formula	symmetry	theory	remark	ΔE_f [eV/atom]
trigonal Ca2Cu3	P-3m1, trigonal	LDA	doubtful: it includes the strain energy of another functional's geometry	-0.1